FePd3 (I4/mmm, No. 139); GGA-PBEsol; lowest optical phonon at the zone centre (negative if imaginary): 145.6 cm⁻¹
BaCu2S2 (I4/mmm); MACE-MPA-0 (machine-learned potential); lowest optical phonon at the zone centre (negative if imaginary): 58.70 cm⁻¹
YAuO2 (P6_3/mmc, No. 194), (0001) plane strained biaxially by +1%; GGA-PBEsol; lowest optical phonon at the zone centre (negative if imaginary): 22.77 cm⁻¹; mean electronic relative permittivity: 5.621; long-wavelength refractive index (mean over directions): 2.371; birefringence (extraordinary less ordinary index): -0.126
LaZnGa (P6_3mc, No. 186); PET-MAD-S 1.6 (machine-learned potential); lowest optical phonon at the zone centre (negative if imaginary): 77.51 cm⁻¹
XeC2O4F2 (C2/m); HSE06+D3(BJ); lowest optical phonon at the zone centre (negative if imaginary): 55.18 cm⁻¹
Ga2AlN2Sb (P3m1, No. 156); PET-MAD-S 1.6 (machine-learned potential); lowest optical phonon at the zone centre (negative if imaginary): 43.54 cm⁻¹
BaLa2Se3 (P-3m1, No. 164); GGA-PBEsol; lowest optical phonon at the zone centre (negative if imaginary): 75.75 cm⁻¹
URh2Si2 (P4/nmm, No. 129); PET-OMat-S (machine-learned potential); lowest optical phonon at the zone centre (negative if imaginary): 57.71 cm⁻¹
PbFI, two-dimensional structure, -1% in-plane uniaxial strain perpendicular to the shortest lattice vector; GGA-PBEsol; lowest optical phonon at the zone centre (negative if imaginary): 38.16 cm⁻¹
lithium rubidium molybdate (RbLiMoO4) (P6_3, No. 173); PET-OMat-S (machine-learned potential); lowest optical phonon at the zone centre (negative if imaginary): 37.49 cm⁻¹
Ni2AgIn2 (P3m1, No. 156); GGA-PBEsol; lowest optical phonon at the zone centre (negative if imaginary): 90.47 cm⁻¹
WPd8 (I4/mmm, No. 139); MACE-MPA-0 (machine-learned potential); lowest optical phonon at the zone centre (negative if imaginary): 83.14 cm⁻¹